Simulation summary

With ωB97X-D3(BJ), we obtain for the gas-phase ligand exchange MoH2(EtCp)2 + Zn(C2H5)2 → MoH(C2H5)(EtCp)2 + ZnH(C2H5) an entropy of the singlet transition state relative to the separated reactants at 298 K and 1 bar of -200.0 J/(mol K) and a zero-point energy of the singlet transition state relative to the separated reactants of -2.2 kJ/mol.